## orthorhombic dimolybdenum carbide (Pbcn), diffusion of interstitial iridium, lattice constants a < c < b
r2SCAN results
QB(Ir, TS) from Bader charge analysis: -0.62 e
magnetic moment of Ir at the transition state: 0 μ_B
transition-state relaxation volume: 16.6 Å3
shortest Ir–C separation in the transition-state geometry: 2.25 Å
shortest Ir–Mo separation in the transition-state geometry: 2.34 Å